With G0W0+BSE, we obtain for rhombohedral ZnAl2SnO6 [R3, No. 146] a refractive index at 589 nm including excitonic effects of 1.924.

With HSE06+BSE, we obtain for SrIn2SnO6 [R3] a refractive index at 589 nm including excitonic effects of 2.116.

Calculations on ScIn2AlN4 [R-3m] with HSE06+BSE yield a refractive index at 589 nm including excitonic effects of 2.827.

With HSE06+BSE, we obtain for orthorhombic SrHfO3 [Cmcm, No. 63] a refractive index at 589 nm including excitonic effects of 2.108.